Formula  Case  Functional  Mean BEC of Ga perpendicular to c [e]  Mean BEC of Ga along c [e]  Mean BEC of Zn perpendicular to c [e]  Mean BEC of Zn along c [e]  Mean BEC of Si perpendicular to c [e]  Mean BEC of Si along c [e]
wurtzite GaN with Zn on 8.33% of the cation sites and Si on 8.33% of the cation sites  (0001) film at 0% biaxial strain, one quasi-random Ga40Zn4Si4N48 cell  r²SCAN+rVV10  2.65  2.78  1.86  2.01  3.16  3.29